Computed values

Compound; Space group; Theory; Result
Sc3S; #63; r2SCAN; largest spin moment within a sphere 0.19 μB
PuPb2NaO6; #146; r2SCAN+U; formation energy -1.9 eV per atom
C14H14N4O6; #2; r2SCAN+rVV10; distance to the next valence band 0.11 eV
In5CoGd; #123; r2SCAN; volume 22 Å³ per atom